ordered ZnTe0.125Se0.875 (#216), selenium-on-zinc antisite (Se_Zn), atomic position 16e: 0.13, 0.13, 0.13
functional: r2SCAN with HSE06 band edges
spectral width of the emission at T = 300 K (e⁻ capture, initial q = +1): 0.38 eV

CrTaTe4 (#12)
functional: r2SCAN+rVV10
computed monolayer energy gap: 0.00 eV

BiMnO(AsO4) (#2), (100) face, terminated by BiO over O, from the bulk band edges
functional: HSE06 hybrid DFT
CBM depth below vacuum: 1.99 eV

wadsleyite (dimagnesium silicate) (#74), (120) face, terminated by 2 O (out of Mg4O8) over Si, Mg4O6 (out of Mg4O8) and Si, from the bulk band edges
functional: HSE06 hybrid DFT
VBM depth below vacuum: 7.95 eV